hydrogen-free a-SiOC containing 9 at.% carbon (Si42C10O64 cell), reaction Si-O + H2O → Si-OH + H-O of one molecule with one Si-O bond, transition state for one representative 1.63 Å bond, attacked Si coordinated to 3 O and 1 C, leaving O coordinated to 2 Si at 139° to that bond by r²SCAN+rVV10 (remark: the glass is a bond-switching model; other bonds change too; the highest of 3 saddles) -> net Bader charge of the silicon atom under attack 3.04 e, q_Bader(leaving O) -1.54 e, Bader charge on the O atom of the molecule -1.45 e, partial charge (Bader) on the transferred H 0.68 e
organosilicate glass (SiCOH) with CH2 as a quarter of its bridges (modelled as Si32C16O48H32), reaction Si-C + H2O → Si-OH + H-C of one molecule with one Si-C bond, at one 1.86 Å bond picked as typical, with the attacked Si bonded to 2 O and 2 C, and the leaving C to 2 H and 2 Si at angles of 108°, 110° and 118° to the bond, with the molecule beside it, before it reacts by r²SCAN+rVV10 (remark: the glass is a bond-switching model) -> net Bader charge of the silicon atom under attack 3.03 e, q_Bader(leaving C) -1.48 e, Bader charge on the O atom of the molecule -1.28 e, partial charge (Bader) on the transferred H 0.62 e